Simulation summary

Formula; System; Theory; Remark; Ionization energy of occupied level 15, counted from the highest, degenerate levels grouped [eV]; Ionization energy of occupied level 16, counted from the highest, degenerate levels grouped [eV]; Ionization energy of occupied level 17, counted from the highest, degenerate levels grouped [eV]; Ionization energy of occupied level 18, counted from the highest, degenerate levels grouped [eV]; Ionization energy of occupied level 19, counted from the highest, degenerate levels grouped [eV]; Ionization energy of occupied level 20, counted from the highest, degenerate levels grouped [eV]
gaseous SiEt(OMe)3; name: ethyltrimethoxysilane; G0W0@ωB97X-D3(BJ)//ωB97X-D3(BJ); not checked against measurements; 20.4; 22.4; 22.8; 24.1; 30.9; 31.7